Calculated properties

tetragonal Hf3NbC4 (space group P4/mmm) was studied in r2SCAN, where its density of states within about 0.2 eV of the Fermi level equals 0.197 states/eV per atom.

double perovskite MgLa2GeO6 (pressurized to 20 GPa) was studied in LDA, where its calculated band gap equals 4.4 eV.

MgZrPtAg (space group F-43m) was studied in SevenNet-0 (machine-learned potential), where its shear modulus (Hill average) equals 21.31 GPa, its Young's modulus (Hill average) equals 60.42 GPa, its elastic constant C11 equals 137.2 GPa, its elastic constant C12 equals 114.1 GPa, its elastic constant C44 equals 32.10 GPa and its Poisson's ratio (Hill average) equals 0.417.

monoclinic Lu2Se3 (space group P2_1/m) was studied in PBEsol, where its volume equals 24 Å³ per atom.

orthorhombic Mo2Cu3Ag3 (space group Amm2) (using the Mo2Ru3Ag3 cell parameters) was studied in r2SCAN, where its phonon-limited resistivity at 300 K equals 111 μΩ cm.

Within mBEEF, Ba2Mg3Al (space group R-3m) is found to have a formation energy of -0.1 eV per atom.

Within r2SCAN+rVV10, tetragonal WCuNi2 (space group I-4m2) is found to have a density of states within about 0.2 eV of the Fermi level of 0.842 states/eV per atom and a mean Fermi velocity of 2.328 10⁵ m/s.

CdGaSbTe (space group R3m) was studied in r2SCAN, where its volume equals 32 Å³ per atom.

Within mBEEF, NbMo2 (space group Fd-3m) is found to have a volume of 17 Å³ per atom.

trigonal IrSF (space group P3m1) (pressurized to 4 GPa) was studied in HSE06+D3, where its change in volume equals -8.094 %.

orthorhombic Ba2MgO3 (space group Immm) was studied in PBEsol+D3(BJ), where its lowest optical phonon at the zone centre (negative if imaginary) equals -201.0 cm⁻¹.

tetragonal BeZn2CdS4 (space group P-42m) (using the BeZn2CdSe4 cell parameters) was studied in HSE06, where its calculated smallest direct gap equals 2.703 eV.